Calculations on LaAg2O4 (I41/a) (-1.5% biaxial strain in the (001) plane) with PET-MAD-S 1.6+D3(BJ) (machine-learned potential) yield a mean atomic volume of 13.3 A^3/atom.